{"compound": "orthorhombic Nb6Mn5Ru intermetallic", "space_group": "Immm", "method": "DFT-r2SCAN", "permittivity at 633 nm (ε1)": 19, "permittivity at 633 nm (ε2)": 46}
{"compound": "monoclinic C2H12Fe2N2O10P2", "space_group": "P2_1/c", "method": "r²SCAN+U+rVV10", "gap slope with pressure [meV/GPa]": 5.8, "theoretical gap slope with log volume [eV]": -0.33, "theoretical least direct gap slope with log volume [eV]": -0.40, "log moment slope with log volume": 0.04, "hydrostatic bulk modulus [GPa]": 57.0}
{"compound": "austenite (Fe)", "method": "DFT-r2SCAN", "net magnetic moment [μB/atom]": 2.81, "expt.": "Fe (fcc, Fm-3m): saturation moment per atom 2.5 μB (film, metastable fcc, epitaxial, high-spin, lattice constant 3.65 A)"}
{"compound": "MgZr2Ti", "space_group": "P4/mmm", "method": "DFT-r2SCAN", "interband ε2 (3 eV)": 13, "interband ε2 (5 eV)": 6.4}
{"compound": "hexagonal Zr3Ni2IrZn3 intermetallic", "space_group": "P-62m", "method": "DFT-r2SCAN", "mean Bader charge (Zr) [e]": 1.55, "mean Bader charge (Ni) [e]": -1.30, "mean Bader charge (Ir) [e]": -1.37, "mean Bader charge (Zn) [e]": -0.23}
{"compound": "rhombohedral potassium scandium tin sulfide (K3Sc3SnS8)", "space_group": "R-3m", "method": "DFT-r2SCAN", "nearest neighbours (Sn–S) [Å]": 2.59, "nearest neighbours (Sc–S) [Å]": 2.60, "nearest neighbours (K–S) [Å]": 3.16}
{"compound": "monoclinic MnH2F6", "space_group": "C2/c", "method": "r²SCAN+U+rVV10", "mean electron effective mass [m_e]": 28.00}
{"compound": "Ba4Bi3MnO12", "space_group": "Im-3m", "method": "DFT-r2SCAN", "bulk modulus [GPa]": 131}